1. Cd6Cu in R-3, on the lattice of Ag6Cu: r2SCAN bulk modulus 157 GPa